orthorhombic Hf0.5Zr0.5O2 between W(001) electrodes with 6.0 more O per nm², added Si atom (bonded to 4 O at 1.60 to 1.70 Å; 3.5 Å into the orthorhombic Hf0.5Zr0.5O2 from the electrode's outer plane that the polarization points towards) at Si on Zr's site (3.5 Å into the orthorhombic Hf0.5Zr0.5O2 from the electrode's outer plane that the polarization points towards) in a stack
functional: LAK ΔSCF on r2SCAN geometries
remark: atoms' shifts narrowly missed their lab check; one small model of the interface; the stack has a lower, rebuilt form; atoms move off their sites; the oxide's binding energies are probably too high
core-level Si 2p binding energy (from the Fermi level, calibrated to one measured line): 103.54 eV

monoclinic HfO2(001) sandwiched between Ti3AlC(001) electrodes, added Si atom (bonded to 4 O at 1.63 to 1.67 Å; 2.9 Å into the monoclinic HfO2(001) from the electrode's outer plane) at Si on Hf's site (2.9 Å into the monoclinic HfO2(001) from the electrode's outer plane) in a stack
functional: r2SCAN ΔSCF
remark: atoms' shifts narrowly missed their lab check; one small model of the interface; the stack's own moments are left out; the oxide's binding energies are probably too high
core-level Si 2p binding energy (from the Fermi level, calibrated to one measured line): 103.64 eV